Simulation summary

Compound  Space group  Theory  Polycrystalline shear modulus in the Voigt-Reuss-Hill approximation [GPa]  Hill Young's modulus E_H [GPa]  Elastic stiffness coefficient c11 [GPa]  Elastic stiffness coefficient c12 [GPa]  Elastic stiffness coefficient c13 [GPa]  Elastic stiffness coefficient c33 [GPa]
Rb4SeTe  P4/mmm  PET-MAD-S 1.6 (machine-learned potential)  6.32  16.40  21.96  10.05  8.39  24.11
CaRuNiSi2  I-4m2  MACE-MPA-0 (machine-learned potential)  56.43  144.2  180.9  69.22  78.14  162.3